Task: estimate the r2SCAN result for a two-dimensional crystal of PtS₄Ta (remark: doubtful: the cell and its end members may not have kept one structure).
Answer: enthalpy of mixing from the two-dimensional end members TaS₂ and PtS₂ of the same structure type 115.6 meV per atom